Calculated properties

## Sn$_4$S$_5$Se$_3$ [Cm, monoclinic], Cm order with 54% unlike pairs
DFT-r2SCAN results
remark: doubtful: it includes the strain energy of another functional's geometry
energy of formation: -0.45 eV/atom